Computed values

Crystal	Theory	Remark	Gibbs energy of reaction at 500 K and 1 bar [kJ/mol]
gas-phase reaction HfCl3(OiPr) → HfCl3(OH) + propene	ωB97M-V//PBE0-D3(BJ)	not checked against measurements	-14
gas-phase reaction ZrCl3(NHEt) → ZrCl3(NH2) + C2H4	ωB97M-V//PBE0-D3(BJ)	not checked against measurements	-9